Calculated properties

| compound | symmetry | theory | result |
|---|---|---|---|
| cerium nickel zinc silicide Ce$_2$Ni$_3$ZnSi$_4$ | P$\bar{4}$m2 | r²SCAN | zinc 3d occupation number per atom 9.9; DOS-weighted average of E − E$_F$ over occupied Zn 3d states -7.80 eV; silicon 3p occupation number per atom 3.0; DOS-weighted average of E − E$_F$ over occupied Si 3p states -3.34 eV |
| BaAl$_4$As$_2$O$_{12}$ | I4/m | r²SCAN | arsenic 4p occupation number per atom 1.2; mean energy of the filled arsenic 4p states measured from the valence band edge -5.56 eV; oxygen 2p occupation number per atom 5.1; mean energy of the filled oxygen 2p states measured from the valence band edge -2.78 eV |